Calculated properties

r2SCAN+rVV10 gives triclinic Au3SeF (space group #2) a formation enthalpy of -0.44 eV per atom.

r²SCAN gives K4FeTe3 (space group Cc) a formation enthalpy of -0.96 eV per atom.

r2SCAN+rVV10 gives rhombohedral Mg2Cr3MoTe8 (space group #166) a formation enthalpy of -0.52 eV per atom.

r2SCAN+rVV10 gives YZn3GaBi4 (space group P1) a formation enthalpy of -0.23 eV per atom.

r2SCAN+U predicts that rhombohedral ZnNi3FeRuO8 (space group #160) has a formation enthalpy of -1.39 eV per atom.

r²SCAN gives tetragonal WNi (space group #129) a formation enthalpy of 0.11 eV per atom.

r2SCAN+U+rVV10 predicts that monoclinic Fe3(PO4)(OH)6·3H2O (space group #12) has a formation enthalpy of -1.40 eV per atom.

r²SCAN predicts that FeHf2ZrN5 (space group C2/m) has a formation enthalpy of -1.42 eV per atom.

r2SCAN+U gives tetragonal MnCrNbO6 (space group #102) a formation enthalpy of -2.44 eV per atom.

r²SCAN predicts that Ag2ScRuO5 (space group P-1) has a formation enthalpy of -1.50 eV per atom.

r²SCAN gives SrCu2F6 (space group P21/c) a formation enthalpy of -2.63 eV per atom.

r²SCAN predicts that monoclinic RuSi2O6 (space group #4) has a formation enthalpy of -2.33 eV per atom.